Computed values

the surface reaction N2H4* → NH2NH* + H* over Mo(321) in the presence of 1.8 adsorbed acac groups per nm² (1.67 nm² cell, acac: acetylacetonate) was studied in optB88-vdW//rev-vdW-DF2 (remark: the same calculation in rev-vdW-DF2 missed its lab check on clean surfaces' barriers; the layer has a lower arrangement that the search missed), where its transition-state energy relative to the adsorbed reactant equals 0.58 eV and its Ea of the reverse step, with the products adsorbed apart as the reference equals 1.69 eV.
Within BEEF-vdW on rescaled rev-vdW-DF2 geometries, outward diffusion of H at the stepped Ir(211) surface (the most weakly bound atom of an adsorbed layer of 15.1 H atoms/nm² (11 per cell), with the others left on the surface, from its most stable site up to 2.15 Å deep to that on the surface) (remark: not checked against measurements; a lower route may have been missed) is found to have an overall energy barrier without zero-point correction of 0.01 eV.